Calculated properties

compound, space group, theory, maximum magnetic moment on an individual atom [μ_B], spontaneous magnetization [T], Fermi-level spin polarization magnitude [%], magnetic energy difference ΔE = E_other − E_FM (lowest-energy other order) [meV per magnetic atom]
NbCrC2, "R-3m, rhombohedral", PBEsol, 1.22, 0.00, 0.00, -10